Task: estimate the rev-vdW-DF2 result for Y2HfN3 (I4/mmm).
Answer: density of states within about 0.2 eV of the Fermi level 0.183 states/eV per atom

Q: What does r2SCAN give for a (11-20)-oriented CoWP2 surface (P63/mmc) (4.9 Å slab) (remark: doubtful)?
A: The density of states within about 0.2 eV of the Fermi level is 0.631 states/eV per atom.

Task: estimate the PBEsol result for a (0001)-oriented IrRh3Cu3 surface (P63/m) (4.3 Å slab).
Answer: density of states within about 0.2 eV of the Fermi level 1.387 states/eV per atom

Q: What does TM give for a (11-20)-oriented Ti4GaSn surface (P-6m2) (4.6 Å slab)?
A: The density of states within about 0.2 eV of the Fermi level is 1.549 states/eV per atom.

Task: estimate the LDA result for a (100)-oriented TiAlN surface (I-4m2) (6.2 Å slab).
Answer: density of states within about 0.2 eV of the Fermi level 0.475 states/eV per atom

Q: What does r2SCAN+SOC give for the (001) surface of SrCa3Rh (P-1) (7.0 Å film)?
A: The density of states within about 0.2 eV of the Fermi level is 0.706 states/eV per atom.

Q: What does HSE06 give for a (010) surface slab of MgPdF4 (~13 Å thick ({110} of the parent tetragonal lattice), outermost F replaced by H)?
A: The density of states within about 0.2 eV of the Fermi level is 0.243 states/eV per atom.

Q: What does r2SCAN give for a (110) surface slab of CaYS2 (~11 Å slab cut parallel to {100} of the cubic parent structure, with Ba occupying the outermost Ca sites)?
A: The density of states within about 0.2 eV of the Fermi level is 0.572 states/eV per atom.

Task: estimate the r2SCAN result for a (001)-oriented γ-lithium iron(III) oxide surface (4.1 Å slab).
Answer: density of states within about 0.2 eV of the Fermi level 0.187 states/eV per atom, spin polarisation near the Fermi level -30.89 % and largest spin moment on one atom 3.947 μB

Q: What does LDA give for a sheet of VPtS2Se2 (C2/m) (1 layer)?
A: The density of states within about 0.2 eV of the Fermi level is 0.506 states/eV per atom, the spin polarisation near the Fermi level is -13.33 % and the largest spin moment on one atom is 0.345 μB.

Q: What does r2SCAN give for the (100) surface of TaPd8 (I4/mmm) (16.5 Å film)?
A: The density of states within about 0.2 eV of the Fermi level is 0.798 states/eV per atom.

Q: What does rev-vdW-DF2 give for a (110)-oriented Sc4Pd5Ag surface (P4/mmm) (4.7 Å slab)?
A: The density of states within about 0.2 eV of the Fermi level is 0.724 states/eV per atom.

Task: estimate the r2SCAN+rVV10 result for MoMnGaC (P-3m1).
Answer: density of states within about 0.2 eV of the Fermi level 0.363 states/eV per atom, spin polarisation near the Fermi level -28.01 % and largest spin moment on one atom 2.474 μB

Task: estimate the HSE06 result for a (10-10)-oriented ScPtNiGa surface (P63mc) (7.2 Å slab).
Answer: density of states within about 0.2 eV of the Fermi level 0.450 states/eV per atom

Task: estimate the PBEsol result for the (110) surface of RhPd8 (I4/mmm) (11.6 Å film).
Answer: density of states within about 0.2 eV of the Fermi level 2.173 states/eV per atom

Q: What does r2SCAN+rVV10 give for Zr2CrN3 (Immm)?
A: The density of states within about 0.2 eV of the Fermi level is 0.257 states/eV per atom, the spin polarisation near the Fermi level is -3.44 % and the largest spin moment on one atom is 2.736 μB.

Task: estimate the WC result for a (110)-oriented B2 CaHg surface (15.8 Å slab).
Answer: density of states within about 0.2 eV of the Fermi level 0.655 states/eV per atom

Task: estimate the r2SCAN+SOC result for Pt3Ge2Si2 (C2/m).
Answer: density of states within about 0.2 eV of the Fermi level 0.269 states/eV per atom

Q: What does mBEEF give for a (100)-oriented CaRhSi surface (P4/nmm) (6.1 Å slab) (remark: doubtful)?
A: The density of states within about 0.2 eV of the Fermi level is 0.634 states/eV per atom.

Task: estimate the r2SCAN+rVV10 result for a (10-11)-oriented W7Ni6 surface (R-3m) (12.2 Å slab).
Answer: density of states within about 0.2 eV of the Fermi level 0.931 states/eV per atom

Q: What does HSE06 give for Ca3MgIn4 (P4/mmm)?
A: The density of states within about 0.2 eV of the Fermi level is 0.306 states/eV per atom.

Q: What does mBEEF give for a (11-20)-oriented BaMgAu2Al2 surface (P-3m1) (4.5 Å slab)?
A: The density of states within about 0.2 eV of the Fermi level is 0.499 states/eV per atom.

Task: estimate the HSE06 result for the (100) surface of Hf4Rh3Zn (I4/mmm) (11.6 Å film).
Answer: density of states within about 0.2 eV of the Fermi level 0.424 states/eV per atom

Q: What does r2SCAN give for a (100)-oriented Ta2SnSe4 surface (Imm2) (3.4 Å slab) (remark: doubtful)?
A: The density of states within about 0.2 eV of the Fermi level is 0.479 states/eV per atom.